Relaxed structures from a DFT study of Re on Al's site in Al7BN8 (Cm)

They can include metastable forms and reference structures, such as a clean host or a free molecule. Learned potentials proposed many of the starting structures, and made any amorphous part.

A periodic cell (Al41B6N48Re, charge +4), relaxed in r2SCAN with forces of up to 0.32 eV/Å left:
96
Lattice="9.7657 0 0.0055 4.8829 -9.1373 0.0027 -0.0177 0 -10.5579" pbc="T T T"
N 8.045 -9.103 -10.518
Al 9.904 -6.055 -10.521
N 12.933 -6.098 -10.544
N 8.019 -3.04 -10.545
Al 9.895 -3.047 -10.534
N 7.949 -6.06 -10.391
N 5.596 -7.615 -9.62
Re 7.46 -7.586 -9.611
N 10.413 -7.586 -9.64
Al 12.305 -7.586 -9.643
Al 2.521 -4.603 -9.63
N 10.407 -4.567 -9.607
N 5.509 -4.54 -9.641
Al 2.462 -1.559 -9.594
Al 7.365 -1.554 -9.635
N 5.468 -1.547 -9.625
N 10.373 -1.479 -9.621
Al 7.361 -4.4 -9.535
N 8.051 -7.455 -7.934
Al 4.947 -4.582 -7.852
Al 9.788 -1.58 -7.851
Al 10.028 -7.572 -7.842
N 12.831 -7.535 -7.811
N 3.052 -4.72 -7.79
Al 9.852 -4.54 -7.835
N 7.933 -4.361 -7.76
N 7.896 -1.652 -7.799
Al 4.955 -1.516 -7.835
Al 4.943 -7.638 -7.747
N 3.001 -1.425 -7.744
N 10.404 -9.124 -6.999
N 5.559 -6.104 -7.001
N 10.625 -6.054 -6.995
B 12.237 -6.044 -6.956
N 5.693 -3.047 -7.016
B 7.333 -3.014 -6.977
N 10.426 -3.045 -6.971
N 0.838 -0.074 -6.983
Al 7.374 -0.026 -6.975
Al 7.37 -5.928 -6.943
Al 2.488 -3.125 -6.942
B 2.306 -0.432 -6.773
N 12.742 -6.099 -5.4
N 7.854 -3.032 -5.399
N 2.947 -0.088 -5.426
Al 4.866 -6.093 -5.274
N 8.018 -6.106 -5.273
Al 5 -3.053 -5.259
Al 9.752 -3.052 -5.258
Al 4.875 -0.026 -5.283
N 7.994 -0.013 -5.255
Al 9.896 -6.093 -5.25
N 3.127 -3.073 -5.233
Al 0.079 -0.036 -5.215
Al 7.344 -7.62 -4.466
N 10.345 -7.653 -4.372
Al 12.231 -7.657 -4.384
N 5.481 -7.609 -4.382
Al 2.477 -4.557 -4.355
N 5.496 -4.602 -4.374
Al 7.367 -4.581 -4.421
N 5.477 -1.508 -4.359
Al 7.355 -1.498 -4.361
N 10.365 -4.554 -4.347
Al 2.478 -1.623 -4.312
N 10.373 -1.564 -4.328
Al 4.913 -7.654 -2.619
Al 9.84 -7.592 -2.601
N 7.883 -7.456 -2.583
N 7.887 -4.752 -2.561
Al 9.839 -4.591 -2.582
Al 4.923 -4.52 -2.62
Al 4.958 -1.54 -2.587
Al 9.821 -1.53 -2.568
N 12.782 -7.755 -2.532
N 3.023 -4.441 -2.507
N 3.038 -1.643 -2.484
N 7.909 -1.4 -2.514
B 7.215 -6.093 -2.2
Al 7.356 -9.13 -1.782
N 10.579 -9.13 -1.762
N 5.732 -6.098 -1.818
B 7.337 -0.005 -1.776
N 5.538 -9.128 -1.706
N 10.413 -6.097 -1.7
Al 12.267 -6.101 -1.715
B 2.441 -3.06 -1.71
N 5.535 -3.052 -1.716
Al 7.365 -3.058 -1.708
N 10.578 -3.054 -1.725
Al 5.033 -6.008 -0.059
N 2.987 -3.036 -0.102
N 7.859 0 -0.111
Al 4.884 -3.035 -0.007
Al 9.726 -0.068 -0.032
Al 5.178 -0.005 0.003

A periodic cell (Al41B6N48Re, charge +2, atomic moments summing to 1.8 μB), relaxed in r2SCAN with forces of up to 0.37 eV/Å left:
96
Lattice="9.7657 0 0.0055 4.8829 -9.1373 0.0027 -0.0177 0 -10.5579" pbc="T T T"
N 12.89 -6.107 -10.527
N 8.018 -3.038 -10.538
Al 9.891 -3.044 -10.539
N 5.539 -7.632 -9.638
Re 7.522 -7.642 -9.632
N 10.282 -7.589 -9.633
Al 12.23 -7.581 -9.636
Al 2.497 -4.606 -9.636
N 10.381 -4.584 -9.625
N 5.485 -4.547 -9.632
Al 7.351 -4.467 -9.609
Al 2.459 -1.565 -9.618
N 5.491 -1.56 -9.63
Al 7.376 -1.562 -9.629
N 10.363 -1.489 -9.628
Al 4.94 -7.613 -7.816
Al 9.909 -7.613 -7.804
N 12.795 -7.507 -7.813
N 3.034 -4.703 -7.796
Al 4.941 -4.577 -7.849
Al 9.841 -4.549 -7.847
N 7.923 -4.44 -7.798
N 7.911 -1.66 -7.791
Al 4.955 -1.52 -7.85
Al 9.819 -1.546 -7.844
N 3.025 -1.396 -7.791
N 7.95 -7.717 -7.732
N 5.538 -6.095 -6.995
N 10.596 -6.076 -7.004
B 12.224 -6.068 -6.977
Al 2.494 -3.065 -6.97
N 5.702 -3.048 -7.014
B 7.329 -3.032 -6.982
N 10.424 -3.044 -6.986
N 0.822 -0.014 -7.009
N 5.543 -0.009 -6.99
Al 7.385 -0.017 -6.974
Al 7.364 -6.024 -6.935
B 2.416 -0.104 -6.93
N 12.742 -6.095 -5.401
N 7.859 -3.047 -5.4
N 2.974 -0.02 -5.406
Al 4.872 -6.093 -5.271
N 3.137 -3.052 -5.255
Al 5.012 -3.053 -5.256
Al 9.758 -3.046 -5.27
Al 4.882 -0.012 -5.271
N 8.016 -0.005 -5.254
N 8.024 -6.094 -5.243
Al 9.9 -6.087 -5.244
Al 0.118 -0.006 -5.245
Al 12.253 -7.652 -4.374
N 5.496 -7.593 -4.36
Al 7.37 -7.589 -4.381
N 10.37 -7.644 -4.36
N 5.497 -4.599 -4.359
Al 7.374 -4.595 -4.369
Al 2.494 -4.539 -4.369
N 10.38 -4.541 -4.354
Al 2.49 -1.577 -4.364
N 10.38 -1.551 -4.35
N 5.497 -1.506 -4.361
Al 7.375 -1.494 -4.367
Al 4.945 -7.629 -2.591
Al 9.843 -7.602 -2.588
Al 9.846 -4.578 -2.584
Al 4.95 -4.548 -2.59
Al 4.962 -1.545 -2.592
Al 9.835 -1.52 -2.58
N 12.8 -7.751 -2.524
N 7.915 -7.485 -2.519
N 7.918 -4.706 -2.522
N 3.038 -4.446 -2.519
N 3.043 -1.659 -2.521
N 7.924 -1.394 -2.518
N 5.71 -6.091 -1.752
B 7.313 -6.077 -1.823
Al 2.479 -0.019 -1.779
N 5.714 -0.001 -1.761
B 7.345 -0.002 -1.759
N 5.538 -9.136 -1.711
N 10.435 -6.094 -1.723
Al 12.277 -6.099 -1.71
B 2.453 -3.064 -1.729
N 5.545 -3.048 -1.713
Al 7.382 -3.044 -1.703
N 10.592 -3.047 -1.733
N 12.729 -9.129 -0.098
N 7.89 -6.028 -0.141
N 2.988 -3.057 -0.118
Al 5.013 -6.06 -0.006
Al 9.825 -6.045 -0.015
Al 4.886 -3.05 -0.003
N 3.177 -0.072 -0.017
Al 5.122 -0.038 -0.008
Al 9.745 -0.026 -0.012

A periodic cell (Al41B6N48Re), relaxed in r2SCAN with forces of up to 0.23 eV/Å left:
96
Lattice="9.7657 0 0.0055 4.8829 -9.1373 0.0027 -0.0177 0 -10.5579" pbc="T T T"
Al 4.884 -9.105 -10.535
Al 5.022 -6.084 -10.533
Al 9.7 -6.07 -10.542
N 12.893 -6.095 -10.522
Al 4.859 -3.041 -10.548
N 8.012 -3.013 -10.532
Al 9.883 -3.041 -10.527
N 5.541 -7.609 -9.63
Re 7.688 -7.621 -9.625
N 10.313 -7.611 -9.631
Al 12.233 -7.573 -9.629
Al 2.482 -4.608 -9.639
N 10.368 -4.589 -9.625
N 5.475 -4.529 -9.626
Al 7.351 -4.483 -9.634
N 5.515 -1.563 -9.622
Al 2.464 -1.525 -9.63
Al 7.39 -1.538 -9.627
N 10.364 -1.486 -9.625
Al 4.974 -7.601 -7.861
Al 4.94 -4.577 -7.85
Al 9.822 -4.56 -7.854
Al 4.95 -1.507 -7.853
Al 9.814 -7.613 -7.819
N 12.802 -7.486 -7.796
N 3.025 -4.697 -7.793
N 7.903 -4.425 -7.787
N 7.919 -1.644 -7.788
Al 9.831 -1.53 -7.84
N 3.031 -1.402 -7.798
N 7.924 -7.776 -7.59
N 10.423 -9.136 -6.985
Al 12.261 -9.131 -6.975
N 5.533 -6.083 -6.983
N 10.582 -6.082 -7.004
B 12.213 -6.079 -6.986
Al 2.487 -3.049 -6.98
N 5.692 -3.04 -7.009
B 7.325 -3.035 -6.99
N 10.413 -3.048 -6.985
N 0.806 -0.003 -6.993
B 7.303 -9.134 -6.925
Al 7.368 -6.062 -6.942
N 12.735 -6.088 -5.389
N 7.851 -3.035 -5.396
N 2.963 -0.019 -5.358
Al 9.75 -9.133 -5.271
Al 4.867 -6.087 -5.27
N 3.123 -3.047 -5.255
Al 4.999 -3.038 -5.256
Al 9.75 -3.044 -5.269
Al 4.995 -9.134 -5.24
N 12.889 -9.128 -5.245
N 8.008 -6.072 -5.225
Al 9.884 -6.084 -5.246
N 5.49 -7.584 -4.353
Al 7.372 -7.577 -4.354
N 10.368 -7.634 -4.351
Al 12.247 -7.64 -4.36
N 5.479 -4.583 -4.356
Al 7.358 -4.578 -4.364
Al 2.484 -4.535 -4.363
Al 2.478 -1.569 -4.356
N 5.489 -1.494 -4.356
Al 7.369 -1.482 -4.364
N 10.372 -4.538 -4.347
N 10.364 -1.548 -4.343
Al 4.953 -7.615 -2.576
Al 9.832 -7.592 -2.571
Al 9.828 -4.577 -2.569
Al 4.936 -4.539 -2.58
Al 4.951 -1.531 -2.582
Al 9.833 -1.506 -2.565
N 12.805 -7.735 -2.518
N 7.916 -7.49 -2.515
N 7.905 -4.656 -2.543
N 3.025 -4.439 -2.515
N 3.033 -1.661 -2.523
N 7.923 -1.38 -2.518
N 10.613 -9.132 -1.761
N 5.681 -6.069 -1.753
N 5.54 -9.129 -1.703
B 12.232 -9.125 -1.747
N 10.419 -6.088 -1.697
Al 12.26 -6.091 -1.688
B 7.298 -6.014 -1.742
B 2.445 -3.052 -1.72
N 5.536 -3.035 -1.707
Al 7.378 -3.023 -1.696
N 10.583 -3.04 -1.726
Al 2.488 -0.008 -1.742
N 7.844 -5.917 -0.245
N 12.751 -9.117 -0.101
N 2.977 -3.055 -0.115
N 3.246 -0.121 -0.049
Al 5.117 -0.042 -0.007

A periodic cell (Al41B6N48Re, atomic moments summing to 1.7 μB), relaxed in r2SCAN with forces of up to 0.27 eV/Å left:
96
Lattice="9.7657 0 0.0055 4.8829 -9.1373 0.0027 -0.0177 0 -10.5579" pbc="T T T"
Al 4.876 -9.12 -10.545
Al 5.012 -6.084 -10.535
N 12.882 -6.098 -10.523
N 8.003 -3.054 -10.519
Al 4.87 -3.046 -10.547
Al 9.876 -3.039 -10.526
Al 2.477 -1.488 -9.653
N 5.503 -7.617 -9.613
N 10.282 -7.598 -9.617
Al 12.226 -7.577 -9.628
Al 2.485 -4.599 -9.64
Al 7.376 -4.58 -9.623
N 10.367 -4.587 -9.625
N 5.488 -4.541 -9.633
N 5.496 -1.55 -9.628
Al 7.378 -1.56 -9.63
N 10.369 -1.485 -9.63
Re 7.598 -7.571 -9.477
Al 4.95 -4.571 -7.855
Al 9.817 -4.545 -7.85
Al 4.947 -1.505 -7.853
Al 4.947 -7.589 -7.838
Al 9.869 -7.602 -7.785
N 12.784 -7.484 -7.79
N 3.031 -4.695 -7.795
N 7.91 -4.373 -7.765
N 7.919 -1.629 -7.791
Al 9.832 -1.525 -7.846
N 3.029 -1.402 -7.799
N 7.95 -7.803 -7.55
N 5.533 -6.077 -6.981
N 10.589 -6.063 -6.993
B 12.218 -6.067 -6.98
Al 7.376 -6.035 -6.989
Al 2.492 -3.048 -6.982
N 5.693 -3.031 -7.009
B 7.334 -3.021 -6.99
N 10.419 -3.037 -6.985
N 0.809 0.001 -6.991
N 5.545 -0.004 -6.976
Al 7.382 0.001 -6.968
B 2.428 -0.031 -6.919
N 12.743 -6.085 -5.389
N 7.854 -3.022 -5.392
N 2.963 -0.036 -5.36
Al 4.875 -6.081 -5.269
N 8.007 -6.065 -5.255
N 3.126 -3.048 -5.256
Al 5.002 -3.036 -5.256
Al 9.751 -3.039 -5.269
Al 4.867 -0.003 -5.263
Al 4.996 -9.136 -5.238
N 12.891 -9.129 -5.239
Al 9.879 -6.075 -5.242
N 5.49 -7.583 -4.36
Al 7.37 -7.576 -4.388
N 10.37 -7.631 -4.36
Al 12.249 -7.637 -4.361
N 5.485 -4.58 -4.357
Al 7.364 -4.575 -4.376
Al 2.49 -4.534 -4.363
Al 2.477 -1.576 -4.35
Al 7.371 -1.482 -4.352
N 10.378 -4.533 -4.349
N 5.492 -1.494 -4.348
N 10.364 -1.548 -4.341
Al 4.95 -7.617 -2.583
Al 9.83 -7.595 -2.583
N 7.916 -7.491 -2.562
N 7.913 -4.669 -2.556
Al 9.832 -4.574 -2.575
Al 4.947 -4.545 -2.58
Al 4.948 -1.534 -2.575
Al 9.832 -1.509 -2.564
N 12.803 -7.738 -2.519
N 3.034 -4.44 -2.516
N 3.03 -1.664 -2.524
N 7.92 -1.389 -2.506
N 10.607 -9.129 -1.754
N 5.687 -6.08 -1.755
B 7.325 -6.064 -1.777
N 5.534 -9.127 -1.711
Al 7.369 -9.129 -1.748
B 12.225 -9.131 -1.739
N 10.428 -6.09 -1.711
Al 12.268 -6.091 -1.697
B 2.45 -3.044 -1.719
N 5.54 -3.039 -1.707
Al 7.382 -3.045 -1.69
N 10.584 -3.042 -1.724
N 7.869 -6.006 -0.301
N 12.743 -9.124 -0.097
N 2.984 -3.046 -0.114
N 3.201 -0.05 -0.075
Al 9.746 -6.058 0
Al 5.065 -0.029 -0.01

A periodic cell (Al41B6N48Re, charge -2, atomic moments summing to 1.9 μB), relaxed in r2SCAN with forces of up to 0.31 eV/Å left:
96
Lattice="9.7657 0 0.0055 4.8829 -9.1373 0.0027 -0.0177 0 -10.5579" pbc="T T T"
Al 4.977 -0.035 -10.551
Al 4.912 -9.117 -10.539
Al 5.037 -6.094 -10.528
N 12.887 -6.111 -10.529
N 7.994 -3.09 -10.5
Al 9.862 -3.053 -10.52
Al 4.874 -3.047 -10.545
N 5.509 -7.619 -9.627
N 10.286 -7.601 -9.633
Al 12.228 -7.59 -9.63
Al 7.383 -4.702 -9.552
Al 2.502 -4.61 -9.64
N 10.395 -4.579 -9.627
N 5.466 -4.534 -9.634
N 5.506 -1.551 -9.626
Al 7.384 -1.58 -9.63
Al 2.481 -1.492 -9.646
N 10.364 -1.504 -9.629
Re 7.692 -7.371 -9.474
Al 4.994 -7.597 -7.861
Al 4.965 -4.578 -7.852
Al 9.769 -4.576 -7.867
Al 4.943 -1.511 -7.853
Al 9.814 -7.615 -7.792
N 12.799 -7.489 -7.792
N 3.038 -4.718 -7.79
N 7.925 -1.593 -7.792
N 3.035 -1.471 -7.797
Al 9.832 -1.541 -7.847
N 7.89 -4.255 -7.706
N 7.961 -7.95 -7.511
Al 7.396 -6.082 -7.187
Al 12.271 -9.124 -6.967
N 5.531 -6.085 -6.981
N 10.6 -6.084 -7.002
B 12.222 -6.088 -6.998
Al 2.488 -3.084 -6.985
N 10.415 -3.063 -6.989
N 5.682 -3.019 -6.999
B 7.347 -2.998 -6.984
N 0.809 -0.03 -6.99
N 5.557 -0.011 -6.975
B 2.459 -0.068 -6.922
N 12.751 -6.101 -5.384
N 7.856 -2.997 -5.375
Al 4.887 -6.094 -5.283
N 8 -6.079 -5.338
Al 9.865 -6.09 -5.268
N 3.119 -3.068 -5.251
Al 9.748 -3.053 -5.278
Al 4.995 -3.037 -5.258
N 2.968 -0.084 -5.327
Al 4.864 -0.014 -5.268
N 12.893 -9.135 -5.23
Al 0.118 -0.014 -5.249
N 5.497 -7.596 -4.371
Al 7.383 -7.586 -4.436
N 10.374 -7.639 -4.366
Al 12.253 -7.643 -4.359
Al 2.493 -4.557 -4.366
N 5.485 -4.586 -4.371
Al 7.367 -4.588 -4.448
N 10.383 -4.55 -4.364
Al 2.473 -1.599 -4.335
N 10.359 -1.565 -4.337
N 5.492 -1.501 -4.337
Al 7.371 -1.486 -4.335
Al 4.965 -7.623 -2.591
Al 9.83 -7.603 -2.586
N 7.922 -7.506 -2.605
N 7.915 -4.653 -2.637
Al 4.956 -4.554 -2.59
Al 9.827 -4.583 -2.592
Al 4.945 -1.539 -2.564
Al 9.83 -1.518 -2.558
N 12.813 -7.746 -2.522
N 3.043 -4.455 -2.526
N 3.028 -1.686 -2.524
N 7.918 -1.4 -2.49
N 5.691 -6.083 -1.773
B 7.354 -6.049 -1.825
N 5.538 -9.135 -1.723
Al 7.381 -9.129 -1.723
N 10.6 -9.135 -1.737
N 10.449 -6.093 -1.734
Al 12.283 -6.1 -1.701
Al 7.389 -3.08 -1.679
N 10.58 -3.055 -1.725
B 2.459 -3.05 -1.706
N 5.545 -3.05 -1.711
B 7.348 -0.01 -1.712
N 7.923 -5.938 -0.435
N 12.761 -9.136 -0.103
N 2.989 -3.072 -0.124
N 3.167 -0.127 -0.068
Al 9.755 -6.035 -0.014

A periodic cell (Al41B6N48Re, charge -2, atomic moments summing to 3.4 μB), relaxed in r2SCAN with forces of up to 0.16 eV/Å left:
96
Lattice="9.7657 0 0.0055 4.8829 -9.1373 0.0027 -0.0177 0 -10.5579" pbc="T T T"
Al 5.013 -6.085 -10.551
Al 9.717 -6.13 -10.497
N 12.897 -6.072 -10.547
Al 4.875 -3.052 -10.547
N 8.01 -3.067 -10.518
Al 9.881 -3.063 -10.524
Al 5.051 -0.009 -10.538
N 5.307 -7.652 -9.635
N 10.5 -7.637 -9.648
Al 12.354 -7.596 -9.641
Al 2.483 -4.606 -9.643
Al 7.41 -4.626 -9.592
N 10.377 -4.596 -9.628
N 5.493 -4.543 -9.637
N 5.506 -1.565 -9.63
Al 7.38 -1.574 -9.639
Al 2.504 -1.461 -9.638
N 10.385 -1.508 -9.633
Re 7.496 -7.346 -9.471
Al 9.791 -7.607 -7.9
Al 4.966 -4.582 -7.86
Al 9.788 -4.579 -7.864
Al 4.947 -1.508 -7.856
Al 9.834 -1.542 -7.852
Al 4.96 -7.613 -7.835
N 12.808 -7.479 -7.757
N 3.039 -4.714 -7.796
N 7.923 -1.599 -7.8
N 3.037 -1.459 -7.788
N 7.896 -4.287 -7.722
N 7.929 -7.928 -7.514
Al 7.418 -6.085 -7.104
N 10.42 -9.132 -6.995
Al 12.252 -9.118 -6.974
N 5.549 -6.088 -6.99
N 10.588 -6.093 -7.013
B 12.216 -6.102 -7.002
Al 2.49 -3.079 -6.984
N 10.416 -3.063 -6.989
N 5.685 -3.027 -7.005
B 7.345 -3.011 -6.991
N 0.802 -0.036 -6.985
B 2.451 -0.06 -6.919
N 12.75 -6.098 -5.38
N 7.858 -3.008 -5.386
Al 4.885 -6.095 -5.287
N 8.006 -6.08 -5.302
Al 9.876 -6.1 -5.273
Al 9.752 -3.058 -5.275
Al 4.994 -3.039 -5.262
N 2.967 -0.074 -5.324
Al 4.864 -0.005 -5.285
N 3.118 -3.064 -5.247
Al 0.112 -0.019 -5.247
N 8.003 -0.001 -5.239
N 5.494 -7.599 -4.372
Al 7.381 -7.591 -4.415
N 10.375 -7.642 -4.363
Al 12.253 -7.645 -4.358
Al 2.488 -4.555 -4.364
N 5.485 -4.588 -4.374
Al 7.368 -4.584 -4.431
N 10.379 -4.557 -4.356
Al 2.48 -1.591 -4.327
N 10.365 -1.567 -4.339
N 5.487 -1.5 -4.349
Al 7.367 -1.49 -4.349
Al 4.962 -7.628 -2.59
Al 9.835 -7.604 -2.582
N 7.923 -7.496 -2.589
N 7.913 -4.653 -2.624
Al 4.948 -4.555 -2.594
Al 9.826 -4.597 -2.575
Al 4.95 -1.539 -2.569
Al 9.84 -1.522 -2.562
N 12.813 -7.746 -2.522
N 3.036 -4.449 -2.525
N 3.034 -1.669 -2.504
N 7.925 -1.407 -2.512
N 5.687 -6.084 -1.782
B 7.343 -6.044 -1.82
N 5.723 -0.007 -1.754
Al 7.402 -9.109 -1.692
N 10.425 -6.104 -1.702
Al 12.261 -6.099 -1.696
N 5.546 -3.053 -1.714
Al 7.392 -3.071 -1.692
N 10.586 -3.057 -1.727
B 2.46 -3.043 -1.702
N 0.675 -0.002 -1.726
B 7.35 -0.022 -1.721
N 7.885 -5.93 -0.411
N 2.99 -3.051 -0.117
N 7.886 -0.038 -0.147
Al 0.012 -0.022 -0.008
N 3.223 -0.043 -0.016

A periodic cell (Al41B6N48Re, charge -4), relaxed in r2SCAN with forces of up to 0.37 eV/Å left:
96
Lattice="9.7657 0 0.0055 4.8829 -9.1373 0.0027 -0.0177 0 -10.5579" pbc="T T T"
Al 4.931 -9.081 -10.519
Al 9.846 -9.121 -10.517
Al 5.089 -6.098 -10.528
N 12.918 -6.093 -10.524
Al 4.872 -3.028 -10.533
N 7.998 -3.049 -10.494
Al 9.862 -3.037 -10.506
N 5.55 -7.607 -9.624
N 10.348 -7.581 -9.618
Al 12.236 -7.564 -9.613
Al 7.4 -4.729 -9.578
Al 2.512 -4.598 -9.639
N 10.422 -4.555 -9.644
N 5.466 -4.519 -9.639
Al 7.38 -1.551 -9.628
N 5.504 -1.529 -9.625
N 10.37 -1.484 -9.623
Al 2.488 -1.446 -9.624
Re 7.909 -7.225 -9.406
Al 5.05 -7.61 -7.871
Al 9.698 -4.672 -7.914
Al 4.991 -4.579 -7.854
Al 4.925 -1.495 -7.855
Al 9.726 -7.603 -7.782
N 12.833 -7.479 -7.774
N 3.055 -4.732 -7.784
N 7.917 -1.57 -7.794
Al 9.822 -1.568 -7.845
N 3.029 -1.514 -7.789
N 7.845 -4.22 -7.702
N 7.927 -8.002 -7.339
Al 7.421 -6.132 -7.213
Al 12.263 -9.101 -6.971
N 5.542 -6.087 -6.975
N 10.633 -6.101 -6.982
B 12.228 -6.103 -7.005
Al 2.464 -3.114 -6.99
N 10.388 -3.112 -7.007
N 5.659 -3.001 -6.993
B 7.328 -2.982 -6.995
N 0.778 -0.067 -6.966
N 5.552 -0.008 -6.971
B 2.433 -0.071 -6.85
N 12.762 -6.104 -5.351
N 7.843 -2.97 -5.385
Al 4.888 -6.095 -5.286
N 8.002 -6.057 -5.331
Al 9.864 -6.087 -5.271
Al 9.734 -3.067 -5.292
Al 4.968 -3.023 -5.26
Al 4.836 -0.005 -5.274
N 12.874 -9.129 -5.219
N 3.093 -3.075 -5.243
N 2.945 -0.122 -5.245
Al 0.098 -0.022 -5.238
Al 7.35 -4.562 -4.485
N 5.493 -7.601 -4.375
Al 7.382 -7.58 -4.449
N 10.363 -7.637 -4.355
Al 2.486 -4.565 -4.352
N 5.469 -4.571 -4.381
N 10.381 -4.55 -4.354
Al 12.24 -7.638 -4.346
Al 2.448 -1.623 -4.294
N 10.332 -1.58 -4.325
N 5.474 -1.494 -4.325
Al 7.353 -1.479 -4.327
N 7.901 -4.583 -2.705
Al 4.956 -7.616 -2.594
Al 9.816 -7.59 -2.569
N 7.916 -7.49 -2.624
Al 9.807 -4.576 -2.581
Al 4.942 -4.537 -2.595
N 12.807 -7.738 -2.515
N 3.036 -4.447 -2.518
N 3.013 -1.681 -2.494
Al 4.931 -1.519 -2.545
Al 9.816 -1.51 -2.542
N 7.906 -1.384 -2.482
B 7.338 -5.987 -1.864
N 5.661 -6.069 -1.807
N 5.537 -9.123 -1.72
Al 7.385 -9.081 -1.694
N 10.594 -9.122 -1.721
B 12.228 -9.132 -1.691
N 10.447 -6.083 -1.73
Al 12.278 -6.09 -1.678
Al 7.385 -3.075 -1.667
B 2.456 -3.026 -1.681
N 5.537 -3.036 -1.706
N 10.571 -3.042 -1.714
N 7.89 -5.795 -0.549
N 12.772 -9.116 -0.102
N 2.989 -3.048 -0.118
Al 9.681 -6.014 -0.007
N 3.168 -0.09 -0.048

A periodic cell (Al41B6N48Re, charge -4, atomic moments summing to 1.8 μB), relaxed in r2SCAN with forces of up to 0.24 eV/Å left:
96
Lattice="9.7657 0 0.0055 4.8829 -9.1373 0.0027 -0.0177 0 -10.5579" pbc="T T T"
Al 9.926 -9.093 -10.503
Al 5.095 -6.105 -10.501
N 7.988 -3.103 -10.5
Al 9.858 -3.098 -10.514
Al 4.851 -3.036 -10.545
Al 9.749 -6.212 -10.413
N 10.743 -7.676 -9.653
Al 7.359 -1.586 -9.653
Al 2.497 -1.461 -9.652
N 4.993 -7.724 -9.622
Al 12.606 -7.611 -9.647
Al 2.496 -4.614 -9.65
N 10.4 -4.604 -9.627
N 5.45 -4.501 -9.621
N 5.489 -1.554 -9.629
N 10.38 -1.54 -9.634
Al 7.366 -4.698 -9.536
Re 7.635 -7.243 -9.445
Al 9.784 -7.567 -8.011
Al 9.755 -4.601 -7.881
Al 4.932 -1.485 -7.86
Al 9.818 -1.538 -7.858
Al 5 -7.59 -7.817
N 3.034 -4.698 -7.791
Al 4.95 -4.559 -7.849
N 7.911 -1.553 -7.807
N 3.024 -1.467 -7.794
N 12.832 -7.434 -7.67
N 7.884 -4.218 -7.694
N 7.892 -7.934 -7.501
Al 7.38 -6.065 -7.197
N 10.398 -9.102 -7.007
Al 12.232 -9.073 -6.978
N 10.592 -6.089 -7.009
B 12.211 -6.12 -6.997
N 5.518 -6.049 -6.953
Al 2.47 -3.081 -6.994
N 10.397 -3.065 -6.992
N 5.667 -2.995 -6.991
B 7.334 -2.98 -6.981
N 0.79 -0.043 -6.975
B 2.437 -0.045 -6.921
N 7.842 -2.989 -5.378
Al 9.73 -9.125 -5.3
Al 4.861 -6.083 -5.267
N 7.987 -6.071 -5.332
Al 9.855 -6.101 -5.293
N 12.736 -6.084 -5.333
Al 9.734 -3.059 -5.281
Al 4.97 -3.03 -5.258
N 2.955 -0.079 -5.321
N 12.863 -9.135 -5.226
N 3.095 -3.065 -5.25
Al 0.089 -0.015 -5.249
Al 7.354 -4.582 -4.45
N 5.484 -7.598 -4.372
Al 7.373 -7.584 -4.439
N 10.362 -7.635 -4.363
Al 2.464 -4.55 -4.352
N 5.471 -4.572 -4.359
N 10.354 -4.557 -4.352
Al 12.24 -7.636 -4.344
Al 2.465 -1.589 -4.333
N 10.35 -1.568 -4.345
N 5.464 -1.488 -4.349
Al 7.342 -1.487 -4.348
Al 4.955 -7.628 -2.584
Al 9.827 -7.61 -2.574
N 7.922 -7.516 -2.617
N 7.9 -4.655 -2.647
Al 4.929 -4.562 -2.576
Al 9.808 -4.619 -2.559
Al 4.932 -1.536 -2.561
Al 9.821 -1.538 -2.57
N 12.812 -7.744 -2.525
N 3.018 -4.446 -2.527
N 3.018 -1.683 -2.522
N 7.91 -1.445 -2.534
N 5.691 -6.09 -1.783
B 7.341 -6.029 -1.822
N 5.709 -0.017 -1.754
Al 7.402 -9.116 -1.698
N 10.42 -6.118 -1.688
Al 12.256 -6.106 -1.678
N 5.532 -3.054 -1.713
Al 7.381 -3.097 -1.677
N 10.564 -3.066 -1.727
B 2.448 -3.049 -1.699
B 7.338 -0.067 -1.699
N 0.673 -0.016 -1.748
N 7.883 -5.91 -0.448
N 7.898 -0.132 -0.225
N 2.976 -3.047 -0.131
N 12.965 -6.023 -0.02
N 3.211 -0.085 -0.048
Al 9.766 -0.082 -0.029
